First-principles data

## beryllium telluride (space group No. 136)
r2SCAN meta-GGA results
lattice thermal conductivity κa at 300 K from r2SCAN BTE calculations: 21.20 W/(m K)
lattice thermal conductivity along the b axis at 300 K (BTE, r2SCAN): 21.20 W/(m K)
lattice thermal conductivity along the c axis at 300 K (BTE, r2SCAN): 37.19 W/(m K)
MFP below which phonons contribute 50% of κ_lat at 300 K (r²SCAN, BTE): 85.5 nm
average lattice thermal conductivity κL at 300 K without isotope scattering (Boltzmann transport equation, r2SCAN): 32.15 W/(m K)
τ_4ph⁻¹/τ_tot⁻¹ for heat-carrying modes (r2SCAN-BTE, T = 300 K): 7.1 %

## LiO (space group P63/mmc), temperature: 300
Boltzmann equation in PET-MAD, on a structure that the potential relaxed and DFT didn't results
direction-averaged lattice thermal conductivity at 300 K from the phonon BTE with a machine-learning interatomic potential: 7.50 W/(m K)
lattice thermal conductivity along the most conductive direction at 300 K from the Boltzmann transport equation with a machine-learned potential: 8.04 W/(m K)
LTC in the most thermally resistive direction at 300 K from the phonon Boltzmann equation with MLIP force constants: 6.43 W/(m K)
highest-to-lowest directional ratio of lattice thermal conductivity κl at 300 K obtained by solving the BTE with a machine learning potential (MLP): 1.25
orientation-averaged phonon thermal conductivity at 300 K excluding phonon-isotope scattering (BTE with MLIP force constants): 7.62 W/(m K)
mean relative phonon linewidth at 300 K (BTE, machine-learning potential): 3.80 %